Task: estimate the RPBE on r2SCAN geometries result for dissolved Zr in RuTi (Pm-3m) (rich limits set by the pure elements or spontaneous vacancies, ignoring other compounds) (remark: the same calculation in r2SCAN missed its lab check; this route is in doubt).
Answer: Q (V_Ti mechanism, equilibrium, Ru-rich, from the most stable site) 4.20 eV and equilibrium activation energy for diffusion by the Ti vacancy mechanism, relative to its most stable site (Ti-rich limit) 5.68 eV

Task: estimate the DFT (r2SCAN) result for Hf dissolved in TiB$_{2}$ (titanium diboride) (P6/mmm) (rich limits set by the pure elements or spontaneous vacancies, ignoring other compounds) (remark: this method missed its lab check; may not be converged with the cell's size; this route is in doubt).
Answer: equilibrium activation energy for diffusion by the Ti vacancy mechanism, relative to its most stable site (Ti-rich limit) 11.80 eV and Q (V_Ti mechanism, equilibrium, B-rich, from the most stable site) 8.43 eV

Q: What does DFT (r2SCAN) give for dissolved Rh in TiSi2 (Cmcm) (rich limits set by the pure elements or spontaneous vacancies, ignoring other compounds) (remark: this method missed its lab check)?
A: The equilibrium activation energy for diffusion by the Ti vacancy mechanism, relative to its most stable site (Ti-rich limit) is 9.93 eV, the Q (V_Si mechanism, equilibrium, Ti-rich, from the most stable site) is 1.39 eV, the Q (V_Ti mechanism, equilibrium, Si-rich, from the most stable site) is 6.40 eV and the equilibrium activation energy for diffusion by the Si vacancy mechanism, relative to its most stable site (Si-rich limit) is 2.09 eV.

Task: estimate the RPBE on r2SCAN geometries result for Cr dissolved in TiSi (titanium monosilicide) (Pnma) (rich limits set by the pure elements or spontaneous vacancies, ignoring other compounds) (remark: the same calculation in r2SCAN missed its lab check).
Answer: equilibrium activation energy for diffusion by the Ti vacancy mechanism, relative to its most stable site (Ti-rich limit) 6.70 eV and Q (V_Ti mechanism, equilibrium, Si-rich, from the most stable site) 4.35 eV